Calculated properties

Task: estimate the PBEsol ΔSCF on r2SCAN+rVV10 geometries result for an Al atom (bonded to 3 C, and to As of the surface) of intact adsorbed AlEt3 on bare GaAs(110) (coverage 0.74 per nm²) (remark: not checked against measurements; partly dissociated, with a bond stretched by over 18%).
Answer: aluminum 2p3/2 binding energy minus that of aluminum bonded to 3 carbon atoms in gaseous AlEt3 -0.89 eV

Task: estimate the PBEsol ΔSCF on r2SCAN+rVV10 geometries result for an Al atom (bonded to C and 2 Cl, and to O of the surface) of intact adsorbed AlMeCl2 on Ru(0001) slab with an ordered (2×2) overlayer of O adatoms in threefold hcp positions (¼ monolayer) (at a coverage of 0.99/nm²) (remark: not checked against measurements).
Answer: core-level Al 2p3/2 binding-energy shift (relative to Al bonded to C and 2 Cl in gaseous AlMeCl2, after adding the adsorbate-free surface's work function) -2.07 eV

Task: estimate the PBEsol ΔSCF on r2SCAN+rVV10 geometries result for a surface Al atom (bonded to 5 O; 0.7 Å below the adsorbate-free surface's top heavy atom) beside reacted SiCl2 (split into Si (on O) and 2 × Cl (on Al)) on bare α-Al2O3(0001) (coverage 0.73 per nm²) (remark: its lab check passed, but had no case like this; other products may be lower).
Answer: E<sub>B</sub>(Al 2p3/2) − E<sub>B</sub>(substrate Al 2p3/2) 0.09 eV